Simulation summary

According to PBEsol, P substituting for Co at the coincidence interface of Si-terminated CoSi2(111) with Si-terminated 3C-SiC(111) (one solute atom per 1.10 nm², matched at 9:13 surface cells, rotated by 13.9°, SiC strained by 1.5% and 1.5%) (remark: not checked against measurements; an idealized interface, with no sites tried inside the SiC) has a segregation energy from a substitutional site in bulk CoSi2 (negative if bound) (most stable site) of -0.30 eV. At the HSE06 ΔSCF on r2SCAN+rVV10 geometries level, a surface Al atom (bonded to 3 O, and to C of the adsorbate; 0.5 Å above the adsorbate-free surface's top heavy atom; one of 2 alike) beside intact adsorbed MgCp2 on clean (0001)-oriented α-Al<sub>2</sub>O<sub>3</sub> surface (surface coverage 0.73 nm⁻²) (remark: its lab check passed, but had no case like this; partly dissociated, with a bond stretched by over 18%; its calibration, in a metal, may not carry over) shows a core-level Al 2p3/2 binding energy (from the vacuum level of the adsorbate-free surface, calibrated to one measured line) of 78.00 eV.